First-principles data

Calculations on the gas-phase dissociative electron attachment e⁻ + Al(OEt)3 → Al(OEt)2⁻ + OEt with r2SCAN-D4//ωB97X-D3(BJ) (remark: not checked against measurements; a structure keeps a stray imaginary mode) yield a thermochemical onset at 0 K of 3.21 eV. Calculations on the electron-induced heterolytic cleavage WHCl → WH⁺ + Cl⁻ in the gas phase with r2SCAN-D4//ωB97X-D3(BJ) (remark: not checked against measurements) yield a thermochemical onset at 0 K of 9.03 eV.